First-principles data

orthorhombic BaCaSn2O6 in Pmc21 was studied in r²SCAN, where its volume equals 13 A^3/atom.